Calculated properties

| Formula | Method | Remark | Result |
|---|---|---|---|
| P63/mmc Pm(0001) on Fm-3m Cu(111) | r2SCAN+rVV10 | - | work of separation 2.80 J m⁻²; closest atomic contact across the interface 2.70 Å; Φ(Pm) − Φ(Cu) -1.62 eV |
| AlGaN2 (0001) with a Mg overlayer | r2SCAN meta-GGA | - | interfacial energy σ -0.06 J m⁻² |
| trigonal HfTe2 (0001)/half-Heusler LiAlSi (110) interface | r2SCAN+rVV10 with HSE06 band edges | this method failed a lab check: a barrier's change between two metals on one substrate | n-type SBH 0.45 eV; p-type SBH 0.01 eV |
| tetragonal CaO2 (001)/cubic PbS (100) stack | r2SCAN+rVV10 | - | work of separation 0.42 J m⁻²; closest atomic contact across the interface 2.94 Å; interface dipole potential -0.19 eV |